compound & functional & remark & result \\
\hline
Hf15.3Zr13.7Sr12.4O34.5N24 glass & r2SCAN+rVV10 & a learned potential made the glass & mass per unit volume 6.536 g/cm³; tensile modulus 100.899 GPa; average number of nearest neighbors per cation 5.659; average bond distance 2.277 Å; formation energy -2.715 eV atom⁻¹ \\
glassy nickel-tungsten-boron-phosphorus (42 at.% Ni, 35 at.% W, 15 at.% B and 8 at.% P) & r2SCAN meta-GGA & a learned potential made the glass & volumetric mass density 13.0 g/cm³ \\
germanium-tellurium glass (42 at.% Ge and 58 at.% Te) & r2SCAN+rVV10 & a learned potential made the glass & volumetric mass density 5.57 g/cm³ \\
arsenic-antimony-selenium glass (46 at.% As, 18 at.% Sb and 36 at.% Se) & r2SCAN+rVV10 & a learned potential made the glass & mass per unit volume 4.941 g/cm³; tensile modulus 21.423 GPa; mean coordination number ⟨r⟩ 2.690; average bond distance 2.546 Å; formation energy -0.008 eV atom⁻¹ \\
glassy tungsten-aluminum-titanium (62 at.% W, 21 at.% Al and 17 at.% Ti) & r2SCAN meta-GGA & a learned potential made the glass & mass per unit volume 13.140 g/cm³; mean coordination number ⟨r⟩ 12.657; average bond distance 2.851 Å; formation energy 0.173 eV atom⁻¹ \\
Zn33.1In5.9Hf4.1Sn2.3O54.6 glass & r2SCAN+rVV10 & a learned potential made the glass & mass per unit volume 6.420 g/cm³; tensile modulus 108.654 GPa; average number of nearest neighbors per cation 4.668; average bond distance 2.033 Å; formation energy -1.855 eV atom⁻¹ \\
amorphous Ta71Zr17Hf12 oxide & r2SCAN+rVV10 & a learned potential made the glass & mass per unit volume 7.451 g/cm³; tensile modulus 105.043 GPa; average number of nearest neighbors per cation 5.916; average bond distance 2.018 Å; formation energy -3.195 eV atom⁻¹ \\
amorphous Ge16Se84 & r2SCAN+rVV10 & a learned potential made the glass & mass per unit volume 4.188 g/cm³; tensile modulus 12.177 GPa; mean coordination number ⟨r⟩ 2.320; average bond distance 2.371 Å; formation energy -0.058 eV atom⁻¹ \\